Calculations on Cu4TiSiSe2Te4 (Cm) with MACE-MPA-0 (machine-learned potential) (remark: doubtful: the cell and its end members may not have kept one structure) yield a mixing energy relative to Cu2TiSeTe2 and Cu2SiSeTe2 in the Cmc21 structure of 43.35 meV atom⁻¹.